Simulation summary

Within r2SCAN, an O atom (bonded to 2 Ga and 1 Zn; 2.98 Å from the defect) at interstitial H (charge -1; as a hydroxyl; nearest metals Zn at 2.4 Å, Zn at 2.5 Å, Zn at 2.6 Å, In at 3.3 Å and Ga at 3.4 Å) in low-density amorphous InGaZnO4 (5.53 g/cm³) (remark: such values missed their lab check; a learned potential made the glass; it may ionize in a larger cell; metals trap two of the electrons, and in HSE06 such forms are almost never as stable as charge +1; includes a lasting rearrangement of the glass) is found to have a ¹⁷O quadrupolar coupling constant C_Q of 4.61 MHz and an asymmetry ηQ of the quadrupole coupling tensor of 0.31.